hafnon (HfSiO4) | r²SCAN | energy gain on self-trapping of an excess electron 0.55 eV | separation between the self-trapped electron level and the bottom of the conduction band 1.33 eV